compound  case  method  remark  initial-state O 1s core-level binding energy shift relative to the O average in the defect-free film [eV]  O 1s BE shift (initial state only, same atom, defective minus pristine) [eV]
amorphous InGaZnO4 quenched at 3 K/ps  O atom (bonded to 1 Ga and 3 Zn; 2.89 Å from the defect) at an O vacancy holding one H (charge -1; as H on metal; the missing O was bonded to 1 Ga and 2 Zn; nearest metals Ga at 1.8 Å, Zn at 2.0 Å, Zn at 2.7 Å, Ga at 3.0 Å and Ga at 3.3 Å)  DFT-r2SCAN  not checked against measurements; a learned potential made the glass; metals trap two of the electrons, and in HSE06 such forms are almost never as stable as charge +1; includes a lasting rearrangement of the glass; without the cell's charged background, about 0.2 eV higher per unit of positive charge; with the core hole its sign may differ  0.40  0.14